Calculated properties

Task: estimate the r²SCAN result for zinc blende Al0.67Sc0.33N co-doped with 2.08% Mg and 2.08% Hf on the cation sites (fully relaxed Al30Sc16HfMgN48 supercell, one special quasi-random structure) (remark: not checked against measurements).
Answer: energy relative to the wurtzite-type (B4) structure 115.7 meV per formula unit

Q: What does rev-vdW-DF2 give for the dissociation of adsorbed Mo(OH)Cl4 into adsorbed MoCl4 and OH on the Si-terminated Mo3Si(110) surface?
A: The Mo-O separation at the saddle point for the dissociating bond is 3.07 Å, the TS imaginary mode frequency with a frozen slab (absolute value) is 103 1/cm, the q_Bader(ads) at the TS is -1.92 e and the ZPE(TS) − ZPE(reactant state) is -0.03 eV.

Task: estimate the LAK on r²SCAN geometries result for a Zn atom (bonded to 4 O; 3.24 Å from the defect) at an O vacancy (charge 0; the missing O was bonded to 2 In and 2 Zn; nearest metals In at 1.4 Å, Zn at 2.1 Å, In at 2.7 Å, Zn at 3.2 Å and Zn at 3.3 Å) in a-InZnO (In:Zn = 1:3) (remark: such values missed their lab check; a learned potential made the glass; includes a lasting rearrangement of the glass).
Answer: QCC C_Q for Zn-67 15.4 MHz

Task: estimate the HSE06 ΔSCF on r²SCAN+rVV10 geometries result for a surface Zr atom (bonded to 7 O, and to Cl of the adsorbate; 1.1 Å below the adsorbate-free surface's top heavy atom) beside reacted Si(nPr)Cl3 (split into C3H7Cl2Si (on O and Zr) and Cl (on Zr)) on hydroxylated monoclinic ZrO2(-111), with 4.5 bridging OH per nm² (coverage 0.75 per nm²) (remark: its lab check passed, but had no case like this; other products may be lower; less sure for a transition metal in a compound).
Answer: Zr 3d5/2 BE shift from the substrate signal 0.32 eV

Task: estimate the HSE06 result for wurtzite GaN with Li on 16.7% of the cation sites and Nb on 16.7% of the cation sites (stress-free, one quasi-random Ga32Li8Nb8N48 cell) (remark: not checked against measurements).
Answer: ε⊥(0) relative to c at fixed strain 12.42 and clamped static relative permittivity along the c axis 17.20

Task: estimate the transition-state theory on optB88-vdW//r²SCAN+rVV10 result for the reaction MoCl5 → MoCl4* + Cl* at a full inhibitor layer of 1-hexyne (bound by BuCCH → C6H9* + ½ H2; 5.6 per nm²), less one molecule per cell, on bare TiN(100) (1.78 nm² cell, gas at 10 Pa) (remark: not checked against measurements; from a constrained structure, not a true saddle; the adsorbed precursor is ionized, so this holds only at about one per cell; the inhibitors move aside, over an unknown barrier; the top may be a constrained point on the way into the layer; with estimated vibrations).
Answer: Arrhenius Ea of the reaction from the adsorbed state at 400 °C 0.64 eV and log10 of the forward rate constant from the adsorbed state (s⁻¹) at 400 °C 7.4

Task: estimate the PBEsol ΔSCF on r²SCAN+rVV10 geometries result for a surface Ir atom (bonded to 9 Ir, and to N of the adsorbate; 1.2 Å below the adsorbate-free surface's top heavy atom) beside adsorbed atomic N on Ir(111)-(2×2) with 0.25 ML of O in fcc sites (surface coverage 0.98 nm⁻²).
Answer: Ir 4f7/2 core-level binding energy (CLBE, Fermi-level reference, aligned to one measured peak) 60.57 eV and Ir 4f7/2 BE shift from the substrate signal -0.23 eV

Q: What does LAK on r²SCAN geometries give for an O atom (bonded to 3 In and 1 Zn; 3.91 Å from the defect) at interstitial H (charge -1; as H on metal; nearest metals In at 1.8 Å, Ga at 2.2 Å, Ga at 2.7 Å, Zn at 3.1 Å and In at 3.1 Å) in amorphous multicomponent oxide with In, Ga and Zn cations in a mole ratio of 1:2:1 (remark: such values missed their lab check; a learned potential made the glass; usually not the lowest form at this charge)?
A: The nuclear quadrupole coupling constant C_Q of ¹⁷O is 2.10 MHz.

Task: estimate the r²SCAN-D4//ωB97X-D3(BJ) result for gaseous iPrOH (name: isopropanol) (remark: this method's mean absolute error is over its lab check's limit).
Answer: vertical ionization energy 10.03 eV

Q: What does HSE06 on r²SCAN geometries give for a recoiling O atom in HfO2 (monoclinic baddeleyite structure, axes a < b < c, β = 99°, bonded to 4 Hf, 192-atom cell at 0 K, kicked about 3° off the line of one of its bonds, towards that neighbour, 3° from pointing at a bonded neighbour, 53° from the c axis, on a line that passes 0.1 Å from the Hf atom 2.1 Å ahead, one trajectory after a recoil of 35.7 eV) (remark: not checked against measurements)?
A: The stored defect energy after relaxation is 5.09 eV.

Task: estimate the ωB97X-D3(BJ) result for gaseous SiHClI (name: chloroiodosilyl radical).
Answer: Si–H separation 1.485 Å, Si–Cl separation 2.048 Å, Si–I separation 2.409 Å, Cl–Si–H angle 107 deg, Cl–Si–I angle 111 deg and H–Si–I angle 109 deg

Q: What does transition-state theory on rev-vdW-DF2//r²SCAN+rVV10 give for the reaction MoO2Cl2 → MoO2Cl* + Cl* at a full inhibitor layer of benzotriazole (bound by benzotriazole → C6H5N3*; 2.0 per nm²), less one molecule per cell, on Mo(110) (clean surface) (1.54 nm² supercell, gas pressure 10 Pa) (remark: not checked against measurements; an upper limit; with estimated vibrations)?
A: The log10 of the reactive sticking coefficient at 400 °C is 0.0.

Task: estimate the r²SCAN+rVV10 result for a free-standing (001) slab of tetragonal (P42/nmc) Hf0.5Zr0.5O2 with 12 cation layers (bare slab with cations ordered in alternating Hf and Zr planes, Miller indices for a 3.6 × 3.6 × 5.2 Å cell) (remark: the same calculation in HSE06 missed its lab check; the k-mesh can miss a band edge).
Answer: E_vac − E_VBM(bulk) averaged over both surfaces 8.30 eV

Q: What does PBEsol on r²SCAN geometries give for a silicon-for-titanium substitution (Si_{Ti}) in hexagonal AlTi2C [P63/mmc] (remark: not checked against measurements)?
A: The solution energy of Si relative to bulk Si and bulk Ti is 2.57 eV.

Task: estimate the ωB97M-V//r²SCAN+rVV10 result for the reaction N-H* + Ru(tmm)(CO)3 → N-Ru(CO)3(tmm·H)* (Ru(tmm)(CO)3 = tricarbonyl(trimethylenemethane)ruthenium) at a full inhibitor layer of butanal (bound by butanal → C4H8O*; 0.9 per nm²) on a-Si3N4 with an areal density of 4.3 per nm² for NH2 and 4.3 per nm² for NH (slab cell with a surface area of 1.16 nm²) (remark: not checked against measurements; from a constrained structure, not a true saddle; its edge-sharing tetrahedra may be unusually reactive; one patch of a glass that a learned potential made; the slab has a lower form; the true top may be higher).
Answer: ETS − E(separated reactants) 0.32 eV, activation barrier relative to the adsorbed state 1.15 eV and shift of the transition-state energy by the inhibitor, inhibited less uninhibited surface, each at its best site -0.23 eV

Q: What does r²SCAN+rVV10 give for Ta adatom on free-standing 1H-MoS2 monolayer with a θ = 21.8° 5-7 tilt GB featuring Mo-Mo bonds (at its landing site) (remark: this method missed its lab check)?
A: The normal distance to the central plane of the 2D layer is 1.65 Å.